Crystal, System, Functional, Remark, Specific surface energy (mean of both faces) [J m-2], ΔE vs. bulk monoclinic (P21/c) [meV per cation], Magnitude of the vacuum potential step across the slab [eV]
unsupported (100) nanosheet comprising 6 cationic layers of orthorhombic Pca21-HfO2, "polar c axis, bare surfaces", HSE06 on r²SCAN+rVV10 geometries, not checked against measurements; it may have no barrier to the lower form; only metastable, 1.5, 473.2, 0.00